Computed values

Calculations on an Al atom (bonded to 2 C and Cl, and to N of the surface) of intact adsorbed AlMe2Cl on β-Si₃N₄(101̄0) (4.5 NH₂/nm², 4.5 NH/nm²) (adsorbed at a surface density of 0.76 × 10¹⁴ per cm²) with r2SCAN+rVV10 yield an Al-C bond length (min) of 1.96 Å, a d_max(Al–C) of 1.98 Å, a length of the Al–Cl bond of 2.22 Å, an Al–N bond length to the surface of 1.99 Å and a height above the topmost non-hydrogen atom of the adsorbate-free surface of 1.3 Å. Calculations on an Al atom (in C2H6Al; bonded to 2 C, and to F and O of the surface) of reacted AlMe2Cl (split into C2H6Al (on F, O and Zn) and Cl (on Zn)) on fluorinated hexagonal (wurtzite) ZnO(101̄0) with a surface F density of 11.9 nm⁻² (adsorbed at a surface density of 0.75 × 10¹⁴ per cm²) with r2SCAN+rVV10 (remark: the surface is metastable, as it has a lower form; other products may be lower) yield an Al-C bond length (min) of 1.93 Å, a d_max(Al–C) of 2.09 Å, an Al–F bond length to the surface of 1.73 Å, an Al–O bond length to the surface of 1.81 Å and a height above the topmost non-hydrogen atom of the adsorbate-free surface of 0.0 Å. Calculations on an Al atom (bonded to 3 C, and to O of the surface) of intact adsorbed AlEt3 on bare monoclinic ZrO2(-111) (coverage 0.75 per nm²) with r2SCAN+rVV10 yield an Al-C bond length (min) of 1.98 Å, a d_max(Al–C) of 2.10 Å, an Al–O bond length to the surface of 1.79 Å and a height above the topmost non-hydrogen atom of the adsorbate-free surface of 1.7 Å. With r2SCAN+rVV10, we obtain for an Al atom (in C2H6Al; bonded to 2 C, and to 2 O of the surface) of the adsorbed product of the step O-H* + AlMe3 → O-AlMe2* + CH4 on O/TiN(111) (1 ML in bulk-continuation N sites, 1/3 of the O present as OH) (adsorbed at a surface density of 1.08 × 10¹⁴ per cm²) (remark: an idealized termination; the product may have lower forms) an Al-C bond length (min) of 1.95 Å, a d_max(Al–C) of 1.99 Å, an Al–O bond length to the surface of 1.91 Å and a height above the topmost non-hydrogen atom of the adsorbate-free surface of 1.4 Å.